At the r2SCAN level, the complex formed by interstitial hydrogen and an oxygen self-interstitial (H_{i}–O_{i}) in monoclinic hafnia (space group P21/c, #14) (charge -1, atom: Hf with 8 O at 2.05 to 2.30 Å, 2.2 Å from the defect) shows a net Bader charge on Hf in the ground state of 2.65 e and a Δq_Bader(Hf) relative to the pristine bulk of 0.00 e.